DFT results

VFeNi2 [P4/mmm] by TPSS (remark: doubtful) → net magnetic moment μ 0.2 μB/atom